Bi2InS4F (C2/m) was studied in r2SCAN, where its mean Bader basin volume V$_{Bader}$ of Bi equals 22.9 Å^3, its mean Bader basin volume V$_{Bader}$ of In equals 14.9 Å^3, its mean Bader basin volume V$_{Bader}$ of S equals 27.3 Å^3 and its mean Bader basin volume V$_{Bader}$ of F equals 17.1 Å^3. Fe$_{7}$Ge$_{4}$ (P-6m2, No. 187) was studied in r2SCAN, where its mean Bader basin volume V$_{Bader}$ of Fe equals 11.4 Å^3 and its mean Bader basin volume V$_{Bader}$ of Ge equals 16.0 Å^3. GdSeCl (Pmmn) was studied in r2SCAN+rVV10, where its mean Bader basin volume V$_{Bader}$ of Gd equals 17.2 Å^3, its mean Bader basin volume V$_{Bader}$ of Se equals 35.7 Å^3 and its mean Bader basin volume V$_{Bader}$ of Cl equals 34.0 Å^3. CaLa$_{2}$ZnN (P4/mmm, No. 123) was studied in r2SCAN+rVV10, where its mean Bader basin volume V$_{Bader}$ of Ca equals 15.1 Å^3, its mean Bader basin volume V$_{Bader}$ of La equals 26.2 Å^3, its mean Bader basin volume V$_{Bader}$ of Zn equals 40.2 Å^3 and its mean Bader basin volume V$_{Bader}$ of N equals 16.1 Å^3. ScZrInAl (P4mm, No. 99) was studied in r2SCAN, where its mean Bader basin volume V$_{Bader}$ of Sc equals 13.4 Å^3, its mean Bader basin volume V$_{Bader}$ of Zr equals 18.1 Å^3, its mean Bader basin volume V$_{Bader}$ of In equals 27.3 Å^3 and its mean Bader basin volume V$_{Bader}$ of Al equals 23.8 Å^3. Within r2SCAN, VCo$_{6}$Ga (P4/mmm, No. 123) is found to have a mean Bader basin volume V$_{Bader}$ of V of 9.2 Å^3, a mean Bader basin volume V$_{Bader}$ of Co of 11.6 Å^3 and a mean Bader basin volume V$_{Bader}$ of Ga of 11.7 Å^3. Mg8RhPd2 (Immm) was studied in r2SCAN, where its mean Bader basin volume V$_{Bader}$ of Mg equals 7.2 Å^3, its mean Bader basin volume V$_{Bader}$ of Rh equals 52.4 Å^3 and its mean Bader basin volume V$_{Bader}$ of Pd equals 45.0 Å^3. Within r2SCAN, Ta4RuC2 (Cmcm) is found to have a mean Bader basin volume V$_{Bader}$ of Ta of 13.2 Å^3, a mean Bader basin volume V$_{Bader}$ of Ru of 20.4 Å^3 and a mean Bader basin volume V$_{Bader}$ of C of 11.7 Å^3. ScH$_{2}$Br (R-3m, No. 166) was studied in r2SCAN+rVV10, where its mean Bader basin volume V$_{Bader}$ of Sc equals 9.7 Å^3, its mean Bader basin volume V$_{Bader}$ of H equals 6.8 Å^3 and its mean Bader basin volume V$_{Bader}$ of Br equals 29.2 Å^3. Within r2SCAN+rVV10, K$_{3}$Bi$_{2}$NpTe$_{6}$ (C2/m, No. 12) is found to have a mean Bader basin volume V$_{Bader}$ of K of 22.6 Å^3, a mean Bader basin volume V$_{Bader}$ of Bi of 26.6 Å^3, a mean Bader basin volume V$_{Bader}$ of Np of 24.3 Å^3 and a mean Bader basin volume V$_{Bader}$ of Te of 48.9 Å^3. Within r2SCAN+rVV10, CsAgAl2Cl8 (P-3) is found to have a mean Bader basin volume V$_{Bader}$ of Cs of 36.9 Å^3, a mean Bader basin volume V$_{Bader}$ of Ag of 19.4 Å^3, a mean Bader basin volume V$_{Bader}$ of Al of 4.5 Å^3 and a mean Bader basin volume V$_{Bader}$ of Cl of 32.2 Å^3. tantalum tetrachloride (C2/m, No. 12) was studied in r2SCAN+rVV10, where its mean Bader basin volume V$_{Bader}$ of Ta equals 11.9 Å^3 and its mean Bader basin volume V$_{Bader}$ of Cl equals 27.3 Å^3. Sc3GeN (P4/mbm) was studied in r2SCAN, where its mean Bader basin volume V$_{Bader}$ of Sc equals 11.5 Å^3, its mean Bader basin volume V$_{Bader}$ of Ge equals 33.7 Å^3 and its mean Bader basin volume V$_{Bader}$ of N equals 14.3 Å^3. V$_{2}$WB$_{6}$ (P6/mmm, No. 191) was studied in r2SCAN, where its mean Bader basin volume V$_{Bader}$ of V equals 8.1 Å^3, its mean Bader basin volume V$_{Bader}$ of W equals 11.6 Å^3 and its mean Bader basin volume V$_{Bader}$ of B equals 7.5 Å^3. CuCrO2 (R-3m) was studied in r2SCAN+U, where its mean Bader basin volume V$_{Bader}$ of Cu equals 14.2 Å^3, its mean Bader basin volume V$_{Bader}$ of Cr equals 7.6 Å^3 and its mean Bader basin volume V$_{Bader}$ of O equals 10.9 Å^3. Within r2SCAN, ScHfGe (P4/nmm, No. 129) is found to have a mean Bader basin volume V$_{Bader}$ of Sc of 12.5 Å^3, a mean Bader basin volume V$_{Bader}$ of Hf of 18.5 Å^3 and a mean Bader basin volume V$_{Bader}$ of Ge of 30.4 Å^3.